Calculated properties

compound; space group; system; method; remark; substitution energy E_sub [eV]
Al2TaNbO8; Cm; Zn-on-Al substitution (ZnAl) (site 1 of 2), 1/6 substitution; r2SCAN+D3(BJ)-ATM; doubtful: it includes the strain energy of another functional's geometry; 6.49
GeSi5N8; I-4; O-on-N substitution (ON) (next to 1 Ge and 2 Si), 1/16 substitution; MACE-MPA-0 (machine-learned potential); -; -1.97
Ge2STe; Cm; Al-on-Ge substitution (AlGe) (site 1 of 2), 1/18 substitution; PBEsol; -; -0.42
Mo4S4Se3Te; P3m1; Ta substituting for Mo (site 1 of 4), 1 in 12; PET-OMat-S+D3(BJ) (machine-learned potential); -; -0.27